Computed values

Compound, Symmetry, Functional, Remark, Result
Cu5SbS4, Cmc21, HSE06, -, computed least direct gap 1.16 eV
tetragonal NaTlTc2O8, I-4, HSE06, -, computed least direct gap 3.28 eV
rhombohedral BeAl3ZrN5, R3m, HSE06, -, computed least direct gap 3.61 eV
hexagonal KBaAs, P6_3/mmc, HSE06, -, computed least direct gap 1.22 eV
KIrTe2, R-3m, r2SCAN, -, computed least direct gap 1.26 eV
Ba2SmCu3O6, P4/mmm, r2SCAN, 4f levels left out, computed least direct gap 0.50 eV
orthorhombic CsMg4P3, Amm2, HSEsol, -, computed least direct gap 2.36 eV; density 2.62 g/cm³; energy above competing phases 15 meV/atom
Ba3Cr2O8, R-3m, HSE06, -, computed least direct gap 1.98 eV